First-principles data

Q: What does r²SCAN+U give for LuMnO3 (P63cm)?
A: The average Bader charge of Lu is 2.22 e, the average Bader charge of Mn is 1.79 e and the average Bader charge of O is -1.34 e.

Task: estimate the r²SCAN+rVV10 result for C13H13Cl2CuN3OS (P-1).
Answer: average Bader charge of Cl -0.64 e

Q: What does r²SCAN give for Ba6Sn2P (P21/c)?
A: The average Bader charge of Ba is 1.13 e, the average Bader charge of Sn is -2.25 e and the average Bader charge of P is -1.89 e.

Q: What does r²SCAN give for MoMnGe (I4/mmm)?
A: The average Bader charge of Mo is 0.41 e, the average Bader charge of Mn is 0.34 e and the average Bader charge of Ge is -0.74 e.

Q: What does r²SCAN+rVV10 give for Ag3SbSe4 (Pmn2_1)?
A: The average Bader charge of Ag is 0.33 e, the average Bader charge of Sb is 1.16 e and the average Bader charge of Se is -0.54 e.

Task: estimate the r²SCAN result for ScPdCu (Cmcm).
Answer: average Bader charge of Sc 1.61 e, average Bader charge of Pd -1.32 e and average Bader charge of Cu -0.28 e

Q: What does r²SCAN give for Nb6Ru5Pt (C2/m)?
A: The average Bader charge of Nb is 1.11 e, the average Bader charge of Ru is -1.04 e and the average Bader charge of Pt is -1.49 e.

Task: estimate the r²SCAN result for Eu2ScSbO6 (Fm-3m).
Answer: average Bader charge of Eu 1.61 e, average Bader charge of Sc 2.10 e, average Bader charge of Sb 3.10 e and average Bader charge of O -1.40 e